First-principles data

Task: estimate the MACE-MPA-0 (machine-learned potential) result for Zn₉Sn₂MgO₁₂ (No. 157) (remark: doubtful: the cell and its end members may not have kept one structure).
Answer: formation energy referenced to the P3m1 phases of MgZn₃O₄ and SnZn₃O₄ 30.91 meV per atom